Calculated properties

| Crystal | Space group | Functional | Hill shear modulus [GPa] | Hill-averaged Young's modulus [GPa] | Elastic stiffness coefficient c11 [GPa] | Elastic stiffness coefficient c12 [GPa] | Elastic stiffness coefficient c13 [GPa] | Elastic stiffness coefficient c33 [GPa] |
|---|---|---|---|---|---|---|---|---|
| VPdGa | #189 | MACE-MPA-0 (machine-learned potential) | 48.24 | 128.0 | 222.7 | 117.5 | 62.49 | 191.1 |